Computed values

At the PET-OMAD-S (machine-learned potential) level, NaHf₂N₃ (space group P3̄m1) shows an E_f of -1.58 eV per atom. At the LDA level, NiCu2In (space group P4/mmm) shows an E_f of -0.05 eV per atom. At the LDA level, Ni₂CuZn₄ (space group I4/mmm) shows an E_f of -0.16 eV per atom. According to r²SCAN, MgCdZnTe₃ (space group Imm2) has an E_f of -0.72 eV per atom. At the SevenNet-l3i5 (machine-learned potential) level, Nb₃Ru₄Cu (space group I4/mmm) shows an E_f of -0.20 eV per atom. According to RPA@r²SCAN, Ca2MgCrO6 (space group I4/m) (remark: doubtful: it includes the strain energy of another functional's geometry) has an E_f of -2.54 eV per atom. At the r²SCAN level, Hf₂ZrTaN₄ (space group P3m1) shows an E_f of -1.70 eV per atom. According to optB88-vdW, HfZr₄Cu (space group P4/mmm) (remark: doubtful: it includes the strain energy of another functional's geometry) has an E_f of -0.05 eV per atom. According to HSE06, TaIrAl (space group I4mm) has an E_f of -0.76 eV per atom. At the r²SCAN level, Ba₂CeRuO₆ (space group Fm3̄m) shows an E_f of -2.75 eV per atom. At the r²SCAN level, Hf4AuC2P (space group P-6m2) shows an E_f of -1.04 eV per atom. At the HSE06 level, GdZn2Al2 (space group I4/mmm) shows an E_f of -0.42 eV per atom.